First-principles data

hexagonal Ge3Si3N8 [No. 174]; DFT-PBE (remark: doubtful); harmonic average of the effective mass of holes over crystal directions: 8.889 m_e
monoclinic Sn2Mo2N5F5 [No. 6], +1.5% shear strain between [001] and [010]; DFT-PBEsol (remark: doubtful: the cells may differ in a second way, such as a distortion that only some of them made, so their differences needn't come from the stated change); avg. NN distance rNN: 1.918 Å; minimum first-shell distance around Sn: 1.946 Å; distance from tin to the furthest atom in its first coordination sphere: 2.397 Å
monoclinic NaOH [P21/m], -1% biaxial strain in the (001) plane; DFT-r2SCAN (remark: doubtful); harmonic average of the effective mass of holes over crystal directions: 1.486 m_e
hexagonal MoSeTe [No. 186], +1.6% biaxial strain in the (0001) plane; PET-OMat-S+D3(BJ) (machine-learned potential); lowest ω_opt(Γ) (< 0 if imaginary): 27.77 1/cm